DFT results

Formula	Space group	System	Functional	Remark	Total spin moment per cell [Bohr magnetons]	Largest on-site spin moment [Bohr magnetons]
RbCuO	I4/mmm	Cd substituting for Cu, 1 in 12	LDA	doubtful	0.000	0.000
Al8PAs5Sb2	Cm	neutral Al vacancy (site 5 of 8), 32-atom cell	LDA	doubtful: the cells may be in different spin or electronic states, so their differences needn't come from the stated change	0.000	0.000
tellurium tetrabromide (TeBr₄)	P1̄, #2	neutral lithium in an interstitial position, 30-atom cell	LDA	-	1	0.447
scheelite-type lutetium orthovanadate	I4₁/a, #88	substitutional titanium on the lutetium site, 1 in 4	r2SCAN	-	1	0.715